Calculated properties

r2SCAN run on GdPdSb(10-12) surface (P6_3mc), terminated by a half layer of Pd, with Sb beneath finished: E_vac − EF = 3.39 eV
r2SCAN run on TbCr4Al8 (I4/mmm), (110) surface, ending in 2 Al over 2 Al and TbCr2 finished: E_vac − EF = 4.54 eV
r2SCAN run on Ti6C3N2(10-1) surface (C2/m), Ti-terminated, with Ti4C3N2 beneath finished: E_vac − EF = 3.48 eV
r2SCAN run on SrRu2Zn2B(101) surface (P4/mmm), terminated by a half layer of RuB, with Zn beneath finished: E_vac − EF = 3.98 eV